Simulation summary

bare (0001) face of ruthenium, reaction RuO4 → RuO3* + O* at a full inhibitor layer of ethanol (bound by EtOH → C2H5O* + ½ H2; 5.7 per nm²), less one molecule per cell,, 1.57 nm² cell / r²SCAN+rVV10 (remark: an unconfirmed saddle; other bonds change too; the inhibitors move aside, over an unknown barrier) / reacting Ru-O distance at the transition state (shorter of two) 1.98 Å / reacting Ru-O distance at the transition state (longer of two) 2.28 Å / reacting Ru-Ru distance at the transition state 2.49 Å